Simulation summary

Formula; Symmetry; System; Method; Bulk value of the shortest Ar bond length [Å]; Löwdin partial charge of Ar in bulk material [e]
cubic Mo; Im3̄m; Mo-site Ar impurity at the screw dislocation (b = 1/2⟨111⟩), Burgers vector 1/2⟨111⟩, line along ⟨111⟩, one defect per 8.1 Å of line; PBEsol; 2.73; 0.43